rhombohedral Cs<sub>2</sub>Na<sub>2</sub>HgAs<sub>2</sub> (R-3m) was studied in HSE06 hybrid DFT, where its D<sub>calc</sub> equals 4.026 g/cc, its average nearest-neighbor distance equals 2.993 Å, its unit-cell edge length a equals 5.463 Å, its lattice constant c equals 31.70 Å and its Cs-site bond length averaged over the 10 nearest neighbours equals 3.845 Å.
Within DFT (PBEsol), CsLiZnO2 (P3m1) (remark: without LO-TO splitting) is found to have a maximum zone-center phonon frequency (no LO-TO splitting) of 542 1/cm.